Calculated properties

| crystal | case | method | remark | electron-impact ionization rate coefficient (Maxwellian electrons, kT = 2 eV) [m³/s] | electron-impact ionization rate coefficient (Maxwellian electrons, kT = 3 eV) [m³/s] | electron-impact ionization rate coefficient (Maxwellian electrons, kT = 5 eV) [m³/s] | electron-impact ionization rate coefficient (Maxwellian electrons, kT = 10 eV) [m³/s] |
|---|---|---|---|---|---|---|---|
| gaseous MoCl4(NCMe) | name: (acetonitrile)tetrachloromolybdenum | binary-encounter-Bethe (BEB) theory on G0W0 levels//ωB97X-D3(BJ) | not checked against measurements | 7.5e-16 | 6e-15 | 3.8e-14 | 1.9e-13 |
| gaseous Zr(MeCp)2Me(OMe) | name: methoxo(methyl)bis(methylcyclopentadienyl)zirconium | binary-encounter-Bethe (BEB) theory on G0W0 levels//ωB97X-D3(BJ) | not checked against measurements | 1.9e-15 | 1.2e-14 | 7e-14 | 3.3e-13 |
| gaseous SnHEt3 | name: triethylhydridotin | binary-encounter-Bethe (BEB) theory on G0W0 levels//ωB97X-D3(BJ) | not checked against measurements | 6.2e-16 | 5.1e-15 | 3.3e-14 | 1.7e-13 |
| gaseous SnF4(PMe3) | name: tetrafluoro(trimethylphosphine)tin | binary-encounter-Bethe (BEB) theory on G0W0 levels//ωB97X-D3(BJ) | not checked against measurements | 1.4e-16 | 1.7e-15 | 1.6e-14 | 1.1e-13 |
| gaseous Sn(OH)(Me-amd) | name: (N,N'-dimethylacetamidinato)(hydroxo)tin | binary-encounter-Bethe (BEB) theory on G0W0 levels//ωB97X-D3(BJ) | not checked against measurements | 9.1e-16 | 5.9e-15 | 3.3e-14 | 1.6e-13 |
| gaseous GaO2 | name: gallium dioxide | binary-encounter-Bethe (BEB) theory on G0W0 levels//ωB97X-D3(BJ) | not checked against measurements | 1.2e-16 | 1.1e-15 | 7.3e-15 | 3.9e-14 |
| gaseous SiEt | name: ethylsilicon | binary-encounter-Bethe (BEB) theory on G0W0 levels//ωB97X-D3(BJ) | not checked against measurements | 9e-16 | 4.7e-15 | 2.2e-14 | 9.1e-14 |
| gaseous Fe(chd)(CO)2 | name: dicarbonyl(1,3-cyclohexadiene)iron | binary-encounter-Bethe (BEB) theory on G0W0 levels//ωB97X-D3(BJ) | not checked against measurements; a ground state's spin is unsure | 9.6e-16 | 6.1e-15 | 3.5e-14 | 1.7e-13 |